First-principles data

- theta-Al2O3, interstitial H atom, total magnetic moment 0 μB for q = +1 and 1 μB for q = 0: DFT-HSE06 (remark: one charge is never the lowest (negative U); such energies were too low in their lab check) vertical defect-to-conduction-band transition energy, initial charge 0 5.34 eV, vertical photoluminescence energy for hole capture at charge 0 1.24 eV
- beta-Ga2O3 [C2/m], Mg on Ga's site next to a vacancy of Ga, on the Ga site with 4 O neighbours at a mean 1.84 Å and the Ga site with 6 O neighbours at a mean 2.00 Å, net spin 1 μB at charge +1 and 2 μB at charge 0, in a metastable form at charge +1 and 0: DFT-r2SCAN (remark: the same atoms are lower as another defect; may be a broken-symmetry spin state; one charge is never the lowest (negative U); the pair isn't bound at some charges; the host also self-traps holes; such energies were too low in their lab check) vertical photoionization energy for hole emission from charge state +1 1.15 eV
- monoclinic HfO2 [P2_1/c], Ba–vacancy defect pair (Ba_Hf–V_O), O site with Hf coordination number 3 and average bond distance 2.08 Å, supercell moment 1 μB for charge +1, 0 μB for charge 0: HISS (remark: one charge is never the lowest (negative U); the host also self-traps holes; such values missed their lab check) vertical photoionization energy for hole emission from charge state +1 2.64 eV
- anatase TiO2 [I41/amd], Fe on Ti's site, net spin 3 μB at charge +1 and 4 μB at charge 0: HISS (remark: the same atoms are lower as another defect; the host also self-traps holes; such values missed their lab check) vertical photoionization energy for hole emission from charge state +1 2.23 eV
- HfZrO4 [Pc], Ta on Hf's site, net spin 1 μB at charge 0 and 2 μB at charge -1: DFT-HSE06 (remark: such energies were too low in their lab check) vertical defect-to-conduction-band transition energy, initial charge -1 1.37 eV
- bixbyite In2O3 [Ia-3], Te dopant on an O site, total magnetic moment 0 μB for q = +4 and 1 μB for q = +3: DFT-r2SCAN (remark: it has rearranged away from the named sites; one charge is never the lowest (negative U); such energies were too low in their lab check) vertical defect-to-conduction-band transition energy, initial charge +3 1.54 eV